Simulation summary

r²SCAN predicts that substitutional Rh on the Y site (Rh(Y)) in YAl3N4 (space group Cm) (alloy with ordered site occupancies) (remark: this charge state isn't settled) has a Bader charge on Rh for defect charge state q = 0 of 0.72 e and a Bader charge on Rh for defect charge state q = -2 of 0.20 e.
r²SCAN gives substitutional Rh on the Zr site (Rh(Zr)) in zircon (ZrSiO4) a Bader charge on Rh for defect charge state q = +2 of 1.91 e, a Bader charge on Rh for defect charge state q = +1 of 1.90 e, a Bader charge on Rh for defect charge state q = 0 of 1.75 e, a Bader charge on Rh for defect charge state q = -1 of 1.51 e, a Bader charge on Rh for defect charge state q = -3 of 0.60 e and a Bader charge on Rh for defect charge state q = -4 of 0.19 e.
r2SCAN+rVV10 predicts that Rh on Mg's site in MgZnSe2 (space group P-4m2) (an ordered alloy) has a Bader charge on Rh for defect charge state q = +2 of 0.41 e, a Bader charge on Rh for defect charge state q = +1 of 0.43 e, a Bader charge on Rh for defect charge state q = 0 of 0.44 e and a Bader charge on Rh for defect charge state q = -1 of 0.22 e.